Simulation summary

ordered Cs2Rb2Zn0.5Hg0.5Bi2 (C2/m)
functional: DFT-PBEsol
volume: 52.0 A^3/atom